DFT results

With GGA-PBEsol, we obtain for Hf3SnSi2Ge2O16 (space group Pmm2) an average distance from Hf to its 6 nearest neighbors of 2.051 Å. With r²SCAN, we obtain for Ti2HfSrBa2O9 (space group No. 65) an average distance from Hf to its 6 nearest neighbors of 2.055 Å. With r²SCAN+D3(BJ), we obtain for MoHfW2Se8 (space group No. 1) an average distance from Hf to its 6 nearest neighbors of 2.614 Å. Calculations on ordered Sn0.5Si0.5HfO4 (space group No. 3) with GGA-PBE yield an average distance from Hf to its 6 nearest neighbors of 2.103 Å. With PBE+D3(BJ), we obtain for HfTiTe4 (space group C2/m) an average distance from Hf to its 6 nearest neighbors of 2.842 Å and an average distance from Ti to its 6 nearest neighbors of 2.782 Å. With GGA-PBEsol, we obtain for ordered Zr0.25Hf0.75N (space group No. 12) an average distance from Hf to its 6 nearest neighbors of 2.242 Å. Calculations on ordered Hf0.25Zr0.25Ti0.5O2 (space group No. 21) with GGA-PBE yield an average distance from Hf to its 6 nearest neighbors of 2.073 Å. Calculations on Pt2SnHfS8 (space group No. 12) with PBE+D3(BJ) yield an average distance from Hf to its 6 nearest neighbors of 2.555 Å and an average distance from Sn to its 6 nearest neighbors of 2.559 Å. Calculations on ordered HfGe0.5Si0.5O4 (space group No. 6) with GGA-PBEsol yield an average distance from Hf to its 6 nearest neighbors of 2.057 Å. With PBE+D3(BJ), we obtain for Zr4Sn3HfS16 (space group No. 12) an average distance from Hf to its 6 nearest neighbors of 2.545 Å and an average distance from Sn to its 6 nearest neighbors of 2.582 Å. Calculations on HfSi3O8 (space group No. 71) with GGA-PBEsol yield an average distance from Hf to its 6 nearest neighbors of 2.012 Å. With r²SCAN, we obtain for Nb2TiHf2C2N3 (space group No. 44) an average distance from Hf to its 6 nearest neighbors of 2.238 Å.